When O-vacancy defect in low-density a-InGaZnO4 (5.53 g cm⁻³) (168-atom sample no. 6) is calculated with HISS + transition-state theory with r2SCAN prefactors (remark: a learned potential made the glass; not checked against measurements), the activation energy of the defect's diffusivity (charge +2, 100 to 400 °C) is 1.61 eV and the log10 of the diffusivity's Arrhenius prefactor in cm²/s (charge +2, 100 to 400 °C) is -1.8.